Simulation summary

wurtzite aluminum nitride, pair made of boron at the aluminum position and a native nitrogen interstitial, charge 0, spin 1/2, about Cs symmetry, nucleus: Al with 4 N at 1.86 to 1.88 Å, 2.93 Å from the atom with the most spin / DFT-HSE06 (remark: the isotropic part lacks core polarization) / smallest-magnitude principal component of A(²⁷Al) -9.29 MHz / intermediate-magnitude principal value of the ²⁷Al hyperfine tensor -10.8 MHz / principal ²⁷Al hyperfine coupling of largest magnitude -10.8 MHz
α-Al2O3 [R-3c], C on O's site next to Ca on Al's site, charge 0, spin 1/2, about C1 symmetry, nucleus: Al with 6 O at 1.84 to 2.02 Å, 2.56 Å from the atom with the most spin / DFT-HSE06 (remark: this charge is never the stable one; the isotropic part lacks core polarization) / smallest-magnitude principal component of A(²⁷Al) 16.5 MHz / intermediate-magnitude principal value of the ²⁷Al hyperfine tensor 17.3 MHz / principal ²⁷Al hyperfine coupling of largest magnitude 21.0 MHz
monoclinic hafnium oxide, pair made of aluminum at the hafnium position and an interstitial copper atom, charge +1, spin 1/2, about C1 symmetry, nucleus: Al with 5 O at 1.79 to 2.13 Å and 1 Cu at 2.49 Å, part of the defect, 2.49 Å from the atom with the most spin / DFT-HSE06 (remark: the isotropic part lacks core polarization) / smallest-magnitude principal component of A(²⁷Al) -4.14 MHz / intermediate-magnitude principal value of the ²⁷Al hyperfine tensor -6.31 MHz / principal ²⁷Al hyperfine coupling of largest magnitude -6.47 MHz
zircon (ZrSiO₄), pair made of aluminum at the silicon position and aluminum at the silicon position, charge -1, spin 1/2, about Cs symmetry, nucleus: Al with 4 O at 1.70 to 1.81 Å, part of the defect, 1.81 Å from the atom with the most spin / DFT-HSE06 (remark: this charge is never the stable one; the isotropic part lacks core polarization) / smallest-magnitude principal component of A(²⁷Al) -18.7 MHz / intermediate-magnitude principal value of the ²⁷Al hyperfine tensor -22.6 MHz / principal ²⁷Al hyperfine coupling of largest magnitude -23.4 MHz
periclase (magnesium oxide), pair made of aluminum at the magnesium position and titanium at the magnesium position, charge +1, spin 1, about C2v symmetry, nucleus: Al with 6 O at 1.95 to 1.97 Å, part of the defect, 3.0 Å from the atom with the most spin / DFT-HSE06 (remark: the isotropic part lacks core polarization) / smallest-magnitude principal component of A(²⁷Al) 10.4 MHz / intermediate-magnitude principal value of the ²⁷Al hyperfine tensor 10.5 MHz / principal ²⁷Al hyperfine coupling of largest magnitude 12.4 MHz
hexagonal lanthanum oxide [P3̄m1], pair made of aluminum at the lanthanum position and strontium at the lanthanum position, charge 0, spin 1/2, about C1 symmetry, nucleus: Al with 4 O at 1.79 to 1.81 Å, part of the defect, 3.36 Å from the atom with the most spin / DFT-HSE06 (remark: a lower, rearranged state exists; the isotropic part lacks core polarization) / smallest-magnitude principal component of A(²⁷Al) -3.37 MHz / intermediate-magnitude principal value of the ²⁷Al hyperfine tensor -4.60 MHz / principal ²⁷Al hyperfine coupling of largest magnitude -5.13 MHz